orthorhombic lanthanum scandate (Pnma), (010) facet / the study of adsorption in HSE06 (starting from r²SCAN's structures) / DFT-HSE06 adsorption energy of atomic fluorine -0.026 eV
hexagonal Be3SrO4 (P-62c), (10-10) facet / the study of adsorption in HSE06 (starting from r²SCAN's structures) / DFT-HSE06 adsorption energy of atomic fluorine 1.38 eV
monoclinic Ca5SrO6 (C2/m), (131) facet / the study of adsorption in HSE06 (starting from r²SCAN's structures) / DFT-HSE06 adsorption energy of atomic fluorine 1.00 eV
Sr2La2O5 (Cmcm), (110) surface / the study of adsorption in HSE06 (starting from r²SCAN's structures) / DFT-HSE06 adsorption energy of atomic fluorine 0.324 eV
tetragonal Y2Ba3O6 (I4/mmm), (001) facet / the study of adsorption in HSE06 (starting from r²SCAN's structures) / DFT-HSE06 adsorption energy of atomic fluorine 0.62 eV